Computed values

Lu4Al2O9 (space group P21/c) was studied in r2SCAN+rVV10, where its V/N equals 12.8 Å³ per atom.
monoclinic NbZrO4 (space group C2/m, No. 12) was studied in DFT (r2SCAN), where its theoretical density equals 4.90 g/cm³, its decomposition energy (negative if stable) equals 110 meV per atom and its cohesive energy equals 7.07 eV/atom.
BaMg2Pb2 (space group P4/nmm) was studied in DFT (r2SCAN), where its ρph(300 K) along the most conductive axis equals 15.72 micro-ohm cm.
Within hybrid DFT (HSE06), luzonite AlGa3As4 is found to have a theoretical minimum direct band gap of 1.75 eV. When Ga0.75Al0.25As (alloy, F-43m) is measured, the band gap is 1.81 eV (film, 300 K, direct, reflectivity).
tetragonal In2GeSe (space group I-42d, No. 122) was studied in DFT (r2SCAN), where its modulus of elasticity in shear equals 22 GPa and its elastic modulus (E) equals 57 GPa.
Within r2SCAN+rVV10, orthorhombic InZnON (space group Pca2_1, No. 29) is found to have a modulus of elasticity in shear of 46 GPa and an elastic modulus (E) of 124 GPa.
cubic NiMg3O4 (space group Pm-3m, No. 221) (temperature: 300) was studied in Boltzmann equation in PET-OMat, on a structure that the potential relaxed and DFT didn't (remark: without scattering by spins), where its bb component of the lattice thermal conductivity tensor at room temperature (BTE with MLIP force constants) equals 26.32 W/m-K and its lattice contribution to the c-axis thermal conductivity at room temperature from Boltzmann transport theory with a machine learning potential (MLP) equals 26.32 W/m-K.
Within derived from Eliashberg theory (on r2SCAN's linear response, with PBEsol's spin-orbit correction), hexagonal SnAl5Ca5 (space group P-6m2, No. 187) is found to have a defect-free depairing current density jdp of 0.00 MA/cm².
Within hybrid DFT (HSE06), monoclinic K3NdP2O8 (space group P2_1/m, No. 11) (remark: 4f levels left out) is found to have a theoretical minimum direct band gap of 6.80 eV.
The (211) surface of La3GdO (space group Pm-3m) was studied in DFT (r2SCAN), where its surface energy γ equals 0.89 J m⁻².
Within r2SCAN+rVV10, Hf2TiO6 (space group Pbcn) is found to have a theoretical density of 8.18 g/cm³, a decomposition energy (negative if stable) of 24 meV per atom and a cohesive energy of 7.61 eV/atom.
Within Boltzmann equation in PET-MAD, on a structure that the potential relaxed and DFT didn't, tetragonal SnGa2Te (space group I-42d, No. 122) (temperature: 300) is found to have a ratio of coherences' conductivity κC to total lattice thermal conductivity at room temperature (Boltzmann equation, machine-learned force field) of 1.00 %, a proportion of heat-carrying phonon scattering due to 4-phonon interactions at room temperature (Peierls-Boltzmann equation, machine-learning force field) of 10.0 %, a MFP below which phonons contribute 50% of κ_lat at room temperature (ML potential, BTE) of 117.4 nm, a BTE-calculated a-axis lattice thermal conductivity κL at room temperature using a machine learning potential (MLP) of 8.62 W/m-K, a bb component of the lattice thermal conductivity tensor at room temperature (BTE with MLIP force constants) of 8.62 W/m-K and a lattice contribution to the c-axis thermal conductivity at room temperature from Boltzmann transport theory with a machine learning potential (MLP) of 8.37 W/m-K.
CuPt-ordered GaAlAs2 (space group R3m) (temperature: 300, mass of: As, mass: 121.8) was studied in Boltzmann equation in r2SCAN, with As's mass set to 121.8, where its directionally averaged κL at room temperature from the r2SCAN phonon BTE with one element's mass altered equals 51.50 W/m-K, its lattice thermal conductivity along the most conductive direction at room temperature (BTE, r2SCAN, atomic mass of one element changed) equals 53.37 W/m-K, its κ_lat along the lowest-conductivity axis (T = 300 K, BTE, r²SCAN, mass of one atomic species changed) equals 47.76 W/m-K, its ratio of maximum to minimum directional lattice thermal conductivity at room temperature from the Boltzmann transport equation with r2SCAN and an altered atomic mass for one element equals 1.12, its orientationally averaged lattice thermal conductivity κl at room temperature with monoisotopic elements and mass substitution on one species (Peierls–Boltzmann equation, r2SCAN) equals 51.94 W/m-K and its mean relative phonon linewidth at room temperature (BTE, r2SCAN, one element's mass changed) equals 0.31 %.
orthorhombic V2InO5 (space group Cmcm, No. 63) was studied in DFT (r2SCAN), where its modulus of elasticity in shear equals 65 GPa and its elastic modulus (E) equals 173 GPa.
the monoclinic Mg2Si2SbP3 (40-1) surface (space group C2, No. 5) was studied in DFT (r2SCAN), where its surface energy γ equals 0.78 J m⁻².
orthorhombic NiTaGe (space group Pnma, No. 62) was studied in the Boltzmann equation for a metal (on r2SCAN's electron-phonon coupling, with PBEsol's spin-orbit correction), where its r2SCAN electron mean free path at room temperature, including any spin-orbit correction equals 3.6 nm, its phonon-limited electrical resistivity at room temperature equals 58.70 micro-ohm cm, its r2SCAN resistivity of a square wire of width 8 nm at room temperature, including any spin-orbit correction equals 58.9 micro-ohm cm, its Drude momentum relaxation time of electrons at room temperature in r2SCAN, with any spin-orbit coupling correction included equals 10.7 fs, its ρ_max/ρ_min over directions (r2SCAN, SOC-corrected where applicable) equals 1.69 and its phonon-limited resistivity at room temperature along the most conductive direction (r2SCAN, with any spin-orbit correction) equals 43.04 micro-ohm cm.